Calculated properties

r2SCAN on r2SCAN+rVV10 geometries run on clean anatase TiO2(101), adsorbed product of the step Ta(NMe2)5 → Ta(NMe2)4* + NMe2*, coverage 0.86 × 10¹⁴ cm⁻² (remark: the product may have lower forms) finished: vacuum level (VL) shift due to the adsorbate, referenced to the adsorbate-free surface = -1.64 eV
HSE06-D3(BJ)//r2SCAN+rVV10 with a ωB97M-V cluster correction run on α-cristobalite SiO2(101) slab with 4.9 single Si–OH groups per square nanometer of surface, reaction O-H* + O-AlMe2* → (O)2AlMe* + CH4 (later ligand exchange; following O-H* + AlMe3 → O-AlMe2* + CH4; the grafted Al is bonded to one O and one OH of the surface), 1.63 nm² supercell (remark: r2SCAN+rVV10 missed its lab check on barriers) finished: reaction barrier = 0.72 eV, reverse barrier from the adsorbed products = 1.62 eV